First-principles data

## Sn2HfSr3O9 (P4/mmm)
PBE results
me*: 0.27 m_0

## GaYN2 (P3m1)
PBE results
me*: 0.13 m_0

## HfTi3O8 (C222), -1.2% uniaxial strain along [010]
GFN1-xTB (tight binding) results
remark: doubtful
me*: 1.18 m_0

## ZrSi5N8 (R-3m)
PBEsol results
me*: 0.48 m_0